Calculated properties

When intermetallic Pd<sub>2</sub>Cu<sub>2</sub>Sn (I4mm, tetragonal) is calculated with MACE-MPA-0 (machine-learned potential), the mean atomic volume is 15.4 A^3/atom.